First-principles data

Q: What does GGA-PBE give for Co2NiRu2Si10 (space group R3m) (+1.5% uniaxial strain along [0001])?
A: The N(E) within ~0.4 eV of E_F is 0.356 states/eV per atom, the strain energy E_s is 2.097 meV per atom and the uniaxial stress (tension positive) is 3.272 GPa.

Task: estimate the GGA-PBEsol result for Fe2Al (space group Cmmm).
Answer: N(E) within ~0.4 eV of E_F 0.873 states/eV per atom and max. atomic spin moment m_s 1.831 μ_B

Q: What does WC give for Al2GeNi9 (space group P-3m1) (remark: doubtful)?
A: The N(E) within ~0.4 eV of E_F is 0.819 states/eV per atom.

Task: estimate the PBE+D3(BJ) result for AlB5P6 (space group Amm2) (at 0.5 GPa).
Answer: N(E) within ~0.4 eV of E_F 0.068 states/eV per atom

Q: What does DFT-LDA give for TaWMo2S8 (space group P-6m2) (remark: doubtful)?
A: The N(E) within ~0.4 eV of E_F is 0.175 states/eV per atom.

Q: What does DFT-LDA give for Al4HfZrC5 (space group R3m) (at 4.5 GPa)?
A: The N(E) within ~0.4 eV of E_F is 0.158 states/eV per atom.

Q: What does DFT-LDA give for Al6Cu3Mn2Re (space group C2/m) (+4.5% uniaxial strain along [001])?
A: The N(E) within ~0.4 eV of E_F is 0.528 states/eV per atom, the spin polarisation of the electronic states near the Fermi level is -17.85 % and the max. atomic spin moment m_s is 2.402 μ_B.

Task: estimate the DFT-LDA result for CrN6Nb4Ta (space group P3m1).
Answer: N(E) within ~0.4 eV of E_F 0.308 states/eV per atom and max. atomic spin moment m_s 0.000 μ_B

Task: estimate the r²SCAN result for PdNi6AgIn4 (space group Pmm2) (+2.25% biaxial strain in the (001) plane, other dimensions held).
Answer: N(E) within ~0.4 eV of E_F 0.734 states/eV per atom

Q: What does GGA-PBE give for Fe5Ni5Y2 (space group Amm2) (+3% biaxial strain in the (001) plane, other dimensions held)?
A: The N(E) within ~0.4 eV of E_F is 0.995 states/eV per atom, the spin polarisation of the electronic states near the Fermi level is -55.60 %, the max. atomic spin moment m_s is 2.578 μ_B and the ⟨σ_∥⟩ (tension positive) is 7.983 GPa.

Task: estimate the DFT-LDA result for Ge2PbSi (space group P3m1).
Answer: N(E) within ~0.4 eV of E_F 0.168 states/eV per atom

Task: estimate the r²SCAN result for Cu2Se4SnZn (space group Amm2).
Answer: N(E) within ~0.4 eV of E_F 0.188 states/eV per atom and total-energy difference E − E(ordered I-42m) 33.91 meV per atom